{"compound": "ordered K0.5Li0.5Br", "space_group": "Cmcm", "method": "r²SCAN+rVV10", "formation energy [eV/atom]": -1.8}
{"compound": "Cs4Y3PaS8", "space_group": "R-3m", "method": "HSE06", "computed band gap [eV]": 0.0}
{"compound": "HfTiC", "space_group": "C2/m", "method": "r2SCAN", "computed band gap [eV]": 0.0}
{"compound": "Co3Ir", "space_group": "Pmm2", "method": "r2SCAN", "mean Bader charge (Co) [e]": 0.22, "mean Bader charge (Ir) [e]": -0.67}
{"compound": "ordered Mg0.5Zn2.5Ni2", "space_group": "P4/mmm", "method": "r2SCAN", "remark": "elastically unstable", "elastic constant (C11) [GPa]": 141, "elastic constant (C12) [GPa]": 144, "elastic constant (C13) [GPa]": 99.0, "elastic constant (C33) [GPa]": 156, "elastic constant (C44) [GPa]": 99.5, "elastic constant (C66) [GPa]": 104}
{"compound": "G-La2Si2O7", "method": "r2SCAN", "mean Bader basin volume (La) [Å³]": 18.6, "mean Bader basin volume (Si) [Å³]": 2.8, "mean Bader basin volume (O) [Å³]": 16.2}
{"compound": "Ag2PdSnF8", "space_group": "P-1", "method": "HSE06", "computed band gap [eV]": 3.0}
{"compound": "BaTh2NpN5", "space_group": "Immm", "method": "r2SCAN", "electron density of states mass [m_e]": 0.98, "effective density of conduction states at 300 K [per cm³]": 2.4e+19, "distance to the next conduction band of its spin [eV]": 0.25, "hole mass [m_e]": 1.9, "hole density of states mass [m_e]": 3.1, "effective density of valence states at 300 K [per cm³]": 1.4e+20}